At the DFT-r2SCAN level, Al₄GaBa₂Si₃ (No. 115) shows a Drude plasma frequency of 5.00 eV, a root mean square (RMS) electron velocity on the Fermi surface of 8.06 ×10⁵ m/s, a λ × ρ_0 of 17.7 ×10⁻¹⁶ Ω m², a smallest intraband plasma frequency of 1.54 eV, a ħω_p (max) of 6.02 eV and a ρλ along the most favorable axis of 12.5 ×10⁻¹⁶ Ω m².